Sc$_4$In$_2$O [I4/mmm, No. 139] was studied in SevenNet-0 (machine-learned potential) (remark: doubtful: it relaxed to a cell whose proportions differ from the given one's by over 8%), where its Voigt–Reuss–Hill shear modulus equals 11.65 GPa, its E$_{Hill}$ equals 33.29 GPa, its C$_{11}$ equals 140.3 GPa, its C$_{12}$ equals 65.17 GPa, its C$_{13}$ equals 63.13 GPa and its C$_{33}$ equals 78.29 GPa.
Within PET-OMat-S (machine-learned potential), Ta$_3$TiC$_3$Si [Cm, No. 8] is found to have a Voigt–Reuss–Hill shear modulus of 104.7 GPa, an E$_{Hill}$ of 260.9 GPa, a ν$_{VRH}$ of 0.246, an isotropic aggregate V$_P$ of 5.542 km/s, a polycrystalline transverse sound velocity of 3.217 km/s and a Debye characteristic temperature from elastic data of 447.1 K.
Within SevenNet-0 (machine-learned potential), HfV$_2$MoO$_6$ [R3, No. 146] (remark: doubtful: it relaxed to a cell whose proportions differ from the given one's by over 8%) is found to have a Voigt–Reuss–Hill shear modulus of 36.51 GPa, an E$_{Hill}$ of 100.4 GPa, a C$_{11}$ of 180.6 GPa, a C$_{12}$ of 113.9 GPa, a C$_{13}$ of 110.4 GPa and a C$_{33}$ of 169.8 GPa.
Ga$_2$AlAs$_2$Sb [Imm2, No. 44] was studied in DFT-PBEsol, where its Voigt–Reuss–Hill shear modulus equals 37.04 GPa, its E$_{Hill}$ equals 92.90 GPa, its ν$_{VRH}$ equals 0.254, its isotropic aggregate V$_P$ equals 4.779 km/s, its polycrystalline transverse sound velocity equals 2.744 km/s and its Debye characteristic temperature from elastic data equals 311.8 K.
Within PET-OMAD-S+D3(BJ) (machine-learned potential), In$_2$GaAl$_2$Sb$_5$ [I$\bar{4}$m2, No. 119] is found to have a Voigt–Reuss–Hill shear modulus of 23.84 GPa, an E$_{Hill}$ of 61.81 GPa, a C$_{11}$ of 87.58 GPa, a C$_{12}$ of 23.41 GPa, a C$_{13}$ of 40.71 GPa and a C$_{33}$ of 70.39 GPa.
Within DFT-PBEsol, IrPt2AgO6 [R3] is found to have a Voigt–Reuss–Hill shear modulus of 20.93 GPa, an E$_{Hill}$ of 60.32 GPa, a C$_{11}$ of 274.3 GPa, a C$_{12}$ of 193.3 GPa, a C$_{13}$ of 150.1 GPa and a C$_{33}$ of 153.1 GPa.
Sc$_5$Co$_4$Cu [P4/mmm, No. 123] was studied in SevenNet-l3i5 (machine-learned potential), where its Voigt–Reuss–Hill shear modulus equals 29.22 GPa, its E$_{Hill}$ equals 80.78 GPa, its C$_{11}$ equals 172.9 GPa, its C$_{12}$ equals 84.80 GPa, its C$_{13}$ equals 89.29 GPa and its C$_{33}$ equals 156.8 GPa.
Within PET-OMat-S (machine-learned potential), LaAuInGa$_2$ [Imm2, No. 44] is found to have a Voigt–Reuss–Hill shear modulus of 29.30 GPa, an E$_{Hill}$ of 77.27 GPa, a ν$_{VRH}$ of 0.318, an isotropic aggregate V$_P$ of 3.569 km/s, a polycrystalline transverse sound velocity of 1.842 km/s and a Debye characteristic temperature from elastic data of 216.9 K.
Within EAM (force field), Co$_2$PtNi$_3$ [R$\bar{3}$m, No. 166] is found to have a Voigt–Reuss–Hill shear modulus of 68.91 GPa, an E$_{Hill}$ of 185.4 GPa, a C$_{11}$ of 295.1 GPa, a C$_{12}$ of 168.6 GPa, a C$_{13}$ of 132.3 GPa and a C$_{33}$ of 344.9 GPa.
Within PET-OMAD-S (machine-learned potential), K$_4$Pt$_2$Te$_3$Se [Cm, No. 8] is found to have a Voigt–Reuss–Hill shear modulus of 10.58 GPa, an E$_{Hill}$ of 27.71 GPa, a max. Γ phonon freq. (computed cell) of 196.2 cm-1, an enthalpy of mixing ΔH$_{mix}$ from the Immm end members K$_2$PtTe$_2$ and K$_2$PtSe$_2$ of 8.378 meV/atom, a ν$_{VRH}$ of 0.310 and an isotropic aggregate V$_P$ of 2.647 km/s.
melilite-type Sr$_2$CuSi$_2$O$_7$ was studied in DFT-HSE06, where its Voigt–Reuss–Hill shear modulus equals 44.31 GPa, its E$_{Hill}$ equals 115.0 GPa, its C$_{11}$ equals 172.7 GPa, its C$_{12}$ equals 77.15 GPa, its C$_{13}$ equals 55.42 GPa and its C$_{33}$ equals 138.8 GPa.
TiRh2Co [C2/m] was studied in DFT-r2SCAN (remark: doubtful), where its Voigt–Reuss–Hill shear modulus equals 95.98 GPa, its E$_{Hill}$ equals 251.1 GPa, its C$_{11}$ equals 298.3 GPa, its C$_{12}$ equals 157.7 GPa, its C$_{13}$ equals 185.9 GPa and its C$_{33}$ equals 310.2 GPa.